Calculated properties

MgAlSbSe in No. 160, neutral V_{Se} defect, in the selenium-rich limit by r2SCAN+rVV10 => defect formation enthalpy ΔHf 4.23 eV